Calculated properties

Calculations on the gas-phase dissociative ionization e⁻ + GeMe3(StBu) → GeMe3 + StBu⁺ (rearranged) + 2 e⁻ with PBE0-D3(BJ)//ωB97X-D3(BJ) (remark: not checked against measurements) yield a 0 K thermochemical limit for the reaction of 9.62 eV.
Calculations on the gas-phase dissociative electron attachment e⁻ + Al(EtCp)Me2 → AlMe2⁻ + EtCp with ωB97M-V//ωB97X-D3(BJ) (remark: not checked against measurements) yield a 0 K thermochemical limit for the reaction of 2.56 eV.
With B2GP-PLYP-D3(BJ)//ωB97X-D3(BJ), we obtain for the gas-phase ion-pair dissociation e⁻ + WF3Cl2 → WF2Cl2⁺ + F⁻ + e⁻ (remark: not checked against measurements) a 0 K thermochemical limit for the reaction of 9.60 eV.
With CCSD(T)//ωB97X-D3(BJ), we obtain for the NH2⁺ + Rh + 2e⁻ fragmentation channel of gas-phase Rh(NH2) under electron ionization (remark: not checked against measurements; a ground state's spin is unsure; an atom's spin-orbit lowering may be too small) a 0 K thermochemical limit for the reaction of 13.67 eV.
Calculations on the gas-phase dissociative electron attachment e⁻ + GeHMe2Cl → GeHMe2⁻ + Cl with PBE0-D3(BJ)//ωB97X-D3(BJ) (remark: not checked against measurements) yield a 0 K thermochemical limit for the reaction of 3.17 eV.
With B2GP-PLYP-D3(BJ)//ωB97X-D3(BJ), we obtain for the gas-phase dissociative electron attachment e⁻ + Htfac → tfac⁻ + H (parent molecule: trifluoroacetylacetone (enol), tfac: the neutral radical of the trifluoroacetylacetonato ligand) (remark: not checked against measurements) a 0 K thermochemical limit for the reaction of 0.53 eV.
Calculations on the gas-phase EI fragmentation pathway SbOF3 + e⁻ → SbF3 + O⁺ + 2e⁻ with CCSD(T)//ωB97X-D3(BJ) (remark: not checked against measurements) yield a 0 K thermochemical limit for the reaction of 15.63 eV.
With ωB97M-V//ωB97X-D3(BJ), we obtain for the gas-phase dissociative ionization e⁻ + SiH2(NMe3) → SiH(NMe3) + H⁺ + 2 e⁻ (remark: not checked against measurements) a 0 K thermochemical limit for the reaction of 16.83 eV.
Calculations on the gas-phase dissociative ionization e⁻ + 4-FC6H4NH2 → C6H4F⁺ (SMILES Fc1cc[c]cc1) + NH2 + 2 e⁻ (parent molecule: 4-fluoroaniline) with r²SCAN-D4//ωB97X-D3(BJ) yield a 0 K thermochemical limit for the reaction of 12.75 eV.
With B2GP-PLYP-D3(BJ)//ωB97X-D3(BJ), we obtain for the gas-phase dissociative ionization e⁻ + CF2=C=CF2 → C3F3 + F⁺ + 2 e⁻ (parent molecule: tetrafluoroallene) (remark: this method's mean absolute error is over its lab check's limit) a 0 K thermochemical limit for the reaction of 22.41 eV.
With PBE0-D3(BJ)//ωB97X-D3(BJ), we obtain for dissociative ionization of gaseous MoF2(OH) by electron impact to give MoF2 + OH⁺ + 2 e⁻ (remark: not checked against measurements) a 0 K thermochemical limit for the reaction of 17.30 eV.
With CCSD(T)//ωB97X-D3(BJ), we obtain for the gas-phase dissociative electron attachment e⁻ + RuF(CO) → RuF⁻ + CO (remark: not checked against measurements) a 0 K thermochemical limit for the reaction of 0.49 eV.
Calculations on the gas-phase ion-pair formation e⁻ + Ru(dmbd)(CO) → Ru(dmbd)⁻ + CO⁺ + e⁻ (dmbd: 2,3-dimethylbutadiene) with r²SCAN-D4//ωB97X-D3(BJ) (remark: not checked against measurements) yield a 0 K thermochemical limit for the reaction of 16.00 eV.
Calculations on the gas-phase dissociative electron attachment e⁻ + HfFCl3 → HfFCl2⁻ + Cl with B2GP-PLYP-D3(BJ)//ωB97X-D3(BJ) (remark: not checked against measurements) yield a 0 K thermochemical limit for the reaction of 3.94 eV.
With ωB97M-V//ωB97X-D3(BJ), we obtain for the gas-phase dissociative electron attachment e⁻ + PhCOOH → C7H5O2 (SMILES [O]C(=O)c1ccccc1) + H⁻ (parent molecule: benzoic acid) (remark: not checked against measurements) a 0 K thermochemical limit for the reaction of 3.93 eV.
Calculations on the gas-phase dissociative ionization e⁻ + Co(O)H2 → CoH2⁺ (rearranged) + O + 2 e⁻ with ωB97M-V//ωB97X-D3(BJ) (remark: not checked against measurements; unsure, as CCSD(T) disagrees; the double hybrid and the other functionals disagree; a species has a lower, rearranged form; the neutral has a lower form) yield a 0 K thermochemical limit for the reaction of 10.01 eV.